oxygen vacancy near the a-ZrO2/a-Al2O3 interface, 0.1 Å deep in a-Al2O3, measured from interface 1 / HSE06 (remark: one site in one model; one charge is only metastable; the glass itself may hold the carrier; the defect moves or rebonds away from this site; a nearby site is lower; a lower state of another sort isn't counted; this method missed its lab check) / E(+1/0) − EV, with EV of amorphous ZrO2 5.44 eV
oxygen vacancy near the a-ZrO2/a-SiO2 interface, distance to interface 2 = 4.0 Å, in a-ZrO2, Zr coordination number 3 / TASK (remark: one site in one model; the glass itself may hold the carrier; the same calculation in HSE06 missed its lab check) / E(0/-1) − EV, with EV of amorphous ZrO2 4.32 eV